Co3SnP4O16 in Pm
functional: r²SCAN+U
net magnetization: 0.00 μB/atom

Hf2MnTl3Se6 in C2/m
functional: r²SCAN+rVV10
net magnetization: 0.40 μB/atom

Li4FeIrO6 in C2
functional: r²SCAN+U
net magnetization: 0.00 μB/atom

AlCu3Ni6 in P21/m
functional: DFT (r2SCAN)
net magnetization: 0.20 μB/atom